First-principles data

## 4H-SiC (P63mc), Be on Si's site next to interstitial H, 4H polytype, charge -1, nearly C3v symmetry, atom: the defect's H, with 1 C and 1 Be as neighbours
r2SCAN meta-GGA results
ω_E (stiffest axis, all other atoms clamped): 3232 1/cm
single-atom vibrational frequency along the axis of intermediate stiffness with all other atoms frozen: 481 1/cm
lowest principal Einstein frequency of the atom with the rest of the lattice held fixed: 458 1/cm

## quartz (silicon dioxide) (P3221), N-for-O substitution paired with the H interstitial, charge 0, C1 symmetry, atom: the defect's N, with 1 H and 2 Si as neighbours
r2SCAN meta-GGA results
ω_E (stiffest axis, all other atoms clamped): 1040 1/cm
single-atom vibrational frequency along the axis of intermediate stiffness with all other atoms frozen: 1017 1/cm
lowest principal Einstein frequency of the atom with the rest of the lattice held fixed: 364 1/cm